{"compound": "trigonal CoRu2", "space_group": "No. 164", "method": "DFT (PBE)", "mean density of states in a window of roughly ±0.2 eV centred on EF [states/eV per atom]": 1.478, "average Fermi velocity [10⁵ m/s]": 3.728, "spin polarization P close to the Fermi level [%]": -4.64, "maximum local spin moment [μ_B]": 1.266, "Drude plasma energy ħω_p averaged over directions [eV]": 7.813, "free-carrier plasma energy in the ab plane [eV]": 8.293}
{"compound": "tetragonal Co4Nb3Ti", "space_group": "No. 123", "system": "-1% isotropic strain within the (001) plane", "method": "DFT (PBE)", "mean density of states in a window of roughly ±0.2 eV centred on EF [states/eV per atom]": 0.926, "spin polarization P close to the Fermi level [%]": 37.55, "maximum local spin moment [μ_B]": 1.304, "energy relative to the unstrained structure [meV/atom]": 2.381, "mean in-plane stress σ∥ (positive = tensile) [GPa]": -2.441}
{"compound": "orthorhombic AgTa2", "space_group": "No. 65", "method": "DFT (PBEsol)", "mean density of states in a window of roughly ±0.2 eV centred on EF [states/eV per atom]": 0.905}
{"compound": "hexagonal ReMoTe4", "space_group": "No. 187", "method": "rev-vdW-DF2", "mean density of states in a window of roughly ±0.2 eV centred on EF [states/eV per atom]": 0.616, "spin polarization P close to the Fermi level [%]": 16.40, "maximum local spin moment [μ_B]": 0.374}
{"compound": "orthorhombic Al2GaLa2As", "space_group": "No. 44", "method": "DFT (PBEsol)", "mean density of states in a window of roughly ±0.2 eV centred on EF [states/eV per atom]": 0.234}
{"compound": "WMo2Pt6", "space_group": "C2/m", "method": "DFT-LDA", "mean density of states in a window of roughly ±0.2 eV centred on EF [states/eV per atom]": 0.554}
{"compound": "tetragonal Cd4S2SeTe", "space_group": "No. 99", "method": "optB88-vdW", "mean density of states in a window of roughly ±0.2 eV centred on EF [states/eV per atom]": 0.126, "Hill-averaged shear modulus GH [GPa]": 18.04, "E_Hill [GPa]": 47.61, "isotropic Poisson ratio (VRH)": 0.320}
{"compound": "TiSe2", "system": "free-standing 2D crystal", "method": "DFT (PBEsol)", "mean density of states in a window of roughly ±0.2 eV centred on EF [states/eV per atom]": 0.310, "average in-plane Young's modulus Y2D [N/m]": 61.42}
{"compound": "monoclinic ReMoS4", "space_group": "No. 8", "system": "-1.2% uniaxial deformation along [010]", "method": "DFT (PBEsol)", "mean density of states in a window of roughly ±0.2 eV centred on EF [states/eV per atom]": 0.419}
{"compound": "NbSTe", "space_group": "P-6m2", "method": "PBE+D3(BJ)", "mean density of states in a window of roughly ±0.2 eV centred on EF [states/eV per atom]": 1.160, "elastic stiffness constant C11 [GPa]": 60.99, "elastic stiffness constant C12 [GPa]": 68.20, "elastic stiffness constant C13 [GPa]": 24.72, "elastic stiffness constant C33 [GPa]": 71.07, "elastic stiffness constant C44 [GPa]": 13.11}
{"compound": "tetragonal V2CN", "space_group": "No. 123", "system": "external pressure of 8 GPa", "method": "r2SCAN meta-GGA", "mean density of states in a window of roughly ±0.2 eV centred on EF [states/eV per atom]": 0.598, "average Fermi velocity [10⁵ m/s]": 4.960}
{"compound": "monoclinic Ir3PdSiGe3", "space_group": "No. 6", "system": "in the PdNi3SiGe3 lattice", "method": "DFT (PBE)", "mean density of states in a window of roughly ±0.2 eV centred on EF [states/eV per atom]": 0.301}